crystal	space group	method	plasma frequency anisotropy ωp,mid/ωp,max along the principal axes	total solar absorptance of a smooth, flat surface [%]	visible light transmission (VLT) at 10 nm film thickness [%]	LSPR quality factor −ε′/ε″ (λ = 250 nm)	optical reflectivity at a wavelength of 250 nm [%]	polarization-dependent reflectance difference (250 nm) [points]
Li₂TlAl intermetallic	F4̄3m	DFT (r2SCAN)	1	41	12	2.21	76	0